## dissociation of adsorbed cyclo[C(CH2CH3)CH2CH2CHCHCH] into cyclo[C(CH2CH3)CH2CHCHCHCH]* and H* on Mo(111)
rev-vdW-DF2 results
remark: this method missed its lab check
transition-state energy relative to the adsorbed reactant: 0.29 eV
energy of the activated complex relative to the reactant in the gas phase: -2.27 eV

## reaction Ru(acac)3* → Ru(CH3C(O)CHC(CH2)O)(acac)2* + H* on Ru(0001) precovered with 5.0 H per nm², 1.59 nm² cell, acac: acetylacetonate
r2SCAN+rVV10//rev-vdW-DF2 results
remark: the same calculation in rev-vdW-DF2 missed its lab check on clean surfaces' barriers; the search may have missed a lower arrangement of the layer
transition-state energy relative to the adsorbed reactant: 0.07 eV
change in transition-state energy from the clean surface, with both energies relative to the gas: 0.27 eV